We ran DD-PBE0 on HSE06 geometries on substitutional cobalt on the hafnium site (Co_Hf) in m-HfO2 (charge +2, spin 3/2, about C1 symmetry, nucleus: O with 1 Co at 1.84 Å and 2 Hf at 2.11 to 2.15 Å, 1.84 Å from the atom with the most spin) (remark: a lower, rearranged state exists; the ground state is unsure) and found that its isotropic hyperfine parameter a for ¹⁷O is -3.07 MHz, its uniaxial hyperfine constant b of the oxygen-17 nucleus (A∥ = a + 2b) is 3.91 MHz, its nuclear quadrupole coupling constant of ¹⁷O is -7.28 MHz and its atomic spin population (Voronoi partitioning) is 0.033 electrons. We ran r2SCAN meta-GGA on a Ga atom (bonded to 4 O; 3.88 Å from the defect) at interstitial H (charge -1; as H on metal; nearest metals In at 1.7 Å, Ga at 2.7 Å, Zn at 3.0 Å, Zn at 3.3 Å and Ga at 3.5 Å) in amorphous InGaZnO4 of low density (5.24 g/cm³) (remark: not checked against measurements; a learned potential made the glass; usually not the lowest form at this charge; without the cell's charged background, about 0.2 eV higher per unit of positive charge; with the core hole its sign may differ) and found that its initial-state contribution to the Ga 1s binding energy shift from the average over Ga atoms in the defect-free film is 0.30 eV and its initial-state Ga 1s core-level binding energy shift relative to the same atom in the defect-free structure is -0.01 eV. When the reaction O-H* + HfCp(NMe2)3 → O-Hf(C5H5)(NMe2)2* + HNMe2 (HfCp(NMe2)3 = (cyclopentadienyl)tris(dimethylamido)hafnium) at a full inhibitor layer of 1,2,4-triazole (bound by triazole + OH* → C2H2N3* + H2O; 3.4 per nm²) on amorphous SiO2 with 4.1 OH per nm² (1.45 nm² cell) is calculated with HSE06-D3(BJ)//r²SCAN+rVV10 (remark: not checked against measurements; one patch of a glass that a learned potential made; the slab has a lower form), the energy of the separated products relative to the separated reactants is -0.05 eV. When Ca-substituted Pbca Hf0.5Zr0.5O2 (antipolar orthorhombic), Ca/(all cations) = 3.12%, compensating O vacancy site fraction = 1.56% (clamped to the polar phase's (111) plane at 0% biaxial strain, in its own lowest orientation, one quasi-random Zr16Hf15CaO63 cell) is calculated with r²SCAN+rVV10 (remark: not checked against measurements), the shortest edge length of the pseudo-cubic unit cell is 5.030 Å, the intermediate axis length of the pseudocubic unit cell is 5.088 Å and the longest pseudocubic axis is 5.252 Å. We ran ωB97M-V/SMD//B3LYP-D4 with 12 explicit outer waters on the aqueous equilibrium [Sc(H2O)7]³⁺ + H2PO4⁻ ⇌ [Sc(H2PO4)(H2O)5]²⁺ + 2 H2O (ligand, in any protonation state: phosphate) (remark: this method missed its lab check; the method's mean absolute error on like measurements is 1.8 log units) and found that its log₁₀ K_bind (25 °C) is 3.8 and its Δ_rG° at 25 °C is -21.6 kJ mol⁻¹. We ran RPBE//r²SCAN+rVV10 on the reaction GeH2(g) + H* → GeH3* (insertion in a surface bond) at a surface Ge atom next to Si on hydrogen-terminated Si(001)-2×1 surface (2.36 nm² cell) (remark: not checked against measurements) and found that its E_a (relative to the adsorbed state) is 0.00 eV, its ΔE‡ measured from the infinitely separated reactants is -0.39 eV and its ΔE‡_rev is 1.39 eV. When the aqueous cleavage of the Si-O bond of Si(CH3)3-OSi(OH)3 (a cluster model of a silylated oxide or low-k film) by water (3 further explicit waters, in pure water, direct path with no adduct) is calculated with ωB97M-V/SMD//B3LYP-D4 (remark: this method missed its lab check), the gas-phase electronic energy term in the Gibbs free energy barrier ΔG‡ at 25 °C is 129.7 kJ mol⁻¹, the continuum solvation contribution to the Gibbs energy of activation at 25 °C is -37.9 kJ mol⁻¹, the ZPE part of the Gibbs barrier (25 °C) is 7.9 kJ mol⁻¹, the thermal enthalpy correction to ΔG‡ (excluding ZPE) at 25 °C is 0.8 kJ mol⁻¹ and the activation entropy term −TΔS‡ at 25 °C is 44.0 kJ mol⁻¹. We ran DD-r²SCAN on Al on Si's site next to Sn on Si's site in diamond cubic Si (Fd-3m) (in its lowest form at each charge) (remark: the pair may not be bound) and found that its (0/-1) CTL above the VBM is 0.21 eV, its pressure coefficient of the (0/-1) transition level relative to the valence band maximum is -1 meV/GPa and its d[E_C − ε(0/-1)]/dP is -16 meV/GPa. We ran HSE06-D3(BJ)//r²SCAN+rVV10 on H2 adsorbed on amorphous Si3N4 with 4.3 NH2 and 4.3 NH per nm², carrying the product of N-H* + Ru(C6H6)(chd) → N-Ru(C6H6)(chd·H)* (1.16 nm² cell) (remark: not checked against measurements; one patch of a glass that a learned potential made; the precursor's own reaction is doubtful; the slab has a lower form) and found that its ΔE_ads for the molecularly adsorbed state (negative = stable) is -0.16 eV. When the overall ALD reaction IrF6(g) + 3 HCHO(g) → Ir(s) + 3 CO(g) + 6 HF(g) is calculated with ωB97M(2) with measured sublimation enthalpies (remark: the same calculation in ωB97M-V missed its lab check), the ΔH_298K for the reaction is -7.06 eV. When SrPd5 (P6/mmm, no. 191) (r2SCAN structure) is calculated with LAK, the ballistic-limit conductance per cross-sectional area, current crossing the (0001) plane is 0.806 ×10¹⁵ S/m², the ballistic-limit conductance per cross-sectional area, current crossing the (10-10) plane is 0.554 ×10¹⁵ S/m², the ballistic-limit conductance per cross-sectional area, current crossing the (11-20) plane is 0.562 ×10¹⁵ S/m² and the ballistic-limit conductance per cross-sectional area, current crossing the (10-11) plane is 0.780 ×10¹⁵ S/m². We ran DFT (PBEsol) on P21/c monoclinic ZrO2 with 3.12% Y and 3.12% Ga cation-site substitution and 1.56% compensating O-site vacancies (stress-free, one quasi-random Zr30YGaO63 cell) and found that its mean static dielectric constant at fixed strain is 20.5, its smallest principal component of the clamped static dielectric tensor is 17.6, its ε_2^S (static, ε_1^S ≤ ε_2^S ≤ ε_3^S, principal values) is 21.2 and its greatest principal value of the static relative permittivity tensor at zero strain change is 22.7. When the gas-phase dissociative ionization e⁻ + GaCl(OiPr) → Ga(OiPr)⁺ + Cl + 2 e⁻ is calculated with ωB97M-V//ωB97X-D3(BJ) (remark: not checked against measurements), the thermochemical threshold at 0 K is 10.95 eV. We ran r2SCAN meta-GGA on substitutional osmium on the aluminum site (Os_Al) in corundum (Al2O3) (net spin 1 μB at charge 0 and 0 μB at charge -1) (remark: such energies were too low in their lab check) and found that its vertical emission energy for radiative capture of an electron by the defect in charge state 0 is 1.86 eV, its vertical optical ionization energy, electron to the conduction band, initial charge state -1 is 4.07 eV, its vertical photoluminescence energy for hole capture at charge -1 is 3.09 eV and its vertical photoionization energy for hole emission from charge state 0 is 5.29 eV. We ran harmonic transition-state theory on r²SCAN+rVV10//rev-vdW-DF2 on the cleavage of cyclo[CH(SiI)CHCHCHCH]* to give C5H5* and SiI* over Si-terminated IrSi(011) (unit cell with b < a < c) (remark: the same calculation in rev-vdW-DF2 missed its lab check on barriers; an adsorbate has partly split; no saddle, as the path falls straight to the products; further bonds break past the saddle) and found that its common logarithm of the rate constant of the back reaction in s⁻¹ per site, at 300 °C and unit coverages is 13.1. We ran rev-vdW-DF2 on the step in which adsorbed Ru(C2H5)F4 and adsorbed H react to give adsorbed RuF4 and adsorbed C2H6 on Ru(0001) (remark: this method puts whole depositions too far uphill) and found that its energy of reaction with all species adsorbed separately is 0.23 eV. When substitutional copper on the zirconium site (Cu_Zr) in monoclinic ZrO2 (P21/c, no. 14) (in its lowest form at each charge) is calculated with HSE06 hybrid DFT (remark: not checked against measurements), the (-2/-3) CTL above the VBM is 4.17 eV, the pressure coefficient of the (-2/-3) transition level relative to the valence band maximum is 33 meV/GPa and the d[E_C − ε(-2/-3)]/dP is -36 meV/GPa. We ran r²SCAN+rVV10 on one Kr atom in methyl-terminated OSG (SiCOH) with Me/Si ≈ 0.33 (Si30C10O55H30 cell) (at one cell's lowest site, centred 2.65 Å from the nearest atom of the undisturbed glass, closest contact Kr to H 2.87 Å, at rest) (remark: the glass is a bond-switching model) and found that its harmonic wavenumber ν̃ of the highest-frequency guest mode in a rigid glass matrix is 50 cm^-1, its guest harm. vib. freq. (2nd highest, glass fixed) is 40 cm^-1 and its 3rd highest guest harmonic frequency in the frozen-host approximation is 30 cm^-1. We ran ωB97M-V//ωB97X-D3(BJ) on the gas-phase dissociation Zr(OEt)2 → Zr(OEt) + OEt (remark: not checked against measurements; a ground state's spin is unsure; spin-contaminated; a structure keeps a stray imaginary mode) and found that its bond dissociation energy at 0 K is 4.83 eV. When the dissociation of adsorbed CH3O into adsorbed HCHO and H on Cu(111) is calculated with rev-vdW-DF2 (remark: this method missed its lab check), the activation energy (E_a) relative to the adsorbed reactant state is 1.28 eV. We ran ωB97M-V//ωB97X-D3(BJ) on the gas-phase dissociative ionization e⁻ + WOBr2 → WBr2 + O⁺ + 2 e⁻ (remark: not checked against measurements; a ground state's spin is unsure) and found that its thermochemical threshold at 0 K is 21.36 eV. We ran r²SCAN+rVV10 on one He atom in amorphous phosphosilicate with a 1:8 phosphorus-to-silicon atom ratio (represented by Si32P4O74) (at one cell's bottleneck, in a ring of 9 Si, 1 P and 10 O atoms, centred 2.14 Å from the nearest atom of the undisturbed glass, closest contact He to O 2.33 Å, at the transition state) (remark: the glass is a bond-switching model) and found that its Bader effective charge of helium is -0.02 e, its greatest distance moved by any atom of the glass is 0.21 Å and its glass strain energy is 0.05 eV. We ran r2SCAN meta-GGA on substitutional bromine on the carbon site (Br_C) in 4H-SiC (P63mc, no. 186) (4H polytype, hexagonal (h) C site, charge +3) and found that its interatomic separation r(Br-Si) for the 3 Si atoms closest to Br is 2.33 Å, its stretching force constant between bromine and each of its 3 nearest silicon atoms is 5.5 eV/Å², its distance between Br and its 4th closest Si neighbour is 2.35 Å and its Br–Si stretching force constant for the 4th nearest Si atom is 5.1 eV/Å². When the gas-phase dissociative ionization e⁻ + GaMe3(OH2) → GaMe3⁺ + H2O + 2 e⁻ is calculated with ωB97M-V//ωB97X-D3(BJ) (remark: not checked against measurements), the thermochemical threshold at 0 K is 8.96 eV.